When ZnPt₃V₂ [#123] (under uniaxial strain of -0.75% in the [001] direction) is calculated with SevenNet-l3i5 (machine-learned potential) (remark: without LO-TO splitting), the highest optical phonon frequency at Γ is 275 cm⁻¹.
When SnAlCuTe₄ [#82] is calculated with DFT-PBEsol (remark: without LO-TO splitting), the highest optical phonon frequency at Γ is 301 cm⁻¹.
When GaZnCaSr [#216] is calculated with SevenNet-0 (machine-learned potential) (remark: without LO-TO splitting), the highest optical phonon frequency at Γ is 139 cm⁻¹.
We ran HISS on AuAgPt₂ [#10] (remark: without LO-TO splitting) and found that its highest optical phonon frequency at Γ is 203 cm⁻¹.
We ran DFT-r2SCAN on Mg3S2Se [R3m] (remark: without LO-TO splitting) and found that its highest optical phonon frequency at Γ is 372 cm⁻¹.
We ran PET-OMat-S+D3(BJ) (machine-learned potential) on SO2Cl2 [Fdd2] (at 2 GPa) (remark: without LO-TO splitting) and found that its highest optical phonon frequency at Γ is 1345 cm⁻¹.
We ran MACE-MPA-0 (machine-learned potential) on CuLaGe₂Si [#107] (remark: without LO-TO splitting) and found that its highest optical phonon frequency at Γ is 290 cm⁻¹.
When AgCsH₂I₄ [#97] is calculated with PET-MAD-S 1.6 (machine-learned potential) (remark: without LO-TO splitting), the highest optical phonon frequency at Γ is 778 cm⁻¹.
When TlLiCs₂Cl₆ [#225] is calculated with DFT-r2SCAN (remark: without LO-TO splitting), the highest optical phonon frequency at Γ is 264 cm⁻¹.
We ran DFT-HSE06 on RhFe₃ [#221] (remark: not the ground state; without LO-TO splitting) and found that its highest optical phonon frequency at Γ is 285 cm⁻¹.
We ran DFT-r2SCAN on HfZr2TiO8 [I-42m] (remark: without LO-TO splitting) and found that its highest optical phonon frequency at Γ is 751 cm⁻¹.
When LaYAuPd [F-43m] is calculated with PET-OMat-S (machine-learned potential) (remark: without LO-TO splitting), the highest optical phonon frequency at Γ is 126 cm⁻¹.
We ran PET-OMAD-S (machine-learned potential) on Al₂Ga₂BSb₅ [#160] (remark: without LO-TO splitting) and found that its highest optical phonon frequency at Γ is 540 cm⁻¹.
We ran AM05 on silver aluminium telluride (AgAlTe₂) [#156] (remark: without LO-TO splitting) and found that its highest optical phonon frequency at Γ is 290 cm⁻¹.
We ran DFT-HSE06 on CuAgTi₂ [#99] (at the lattice parameters of Hf₂AgCu) (remark: without LO-TO splitting) and found that its highest optical phonon frequency at Γ is 253 cm⁻¹.
We ran DFT-PBEsol on Rh₃ScB₂ [#191] (sheared by +3% between the [0001] and [11̄00] axes) (remark: without LO-TO splitting) and found that its highest optical phonon frequency at Γ is 665 cm⁻¹.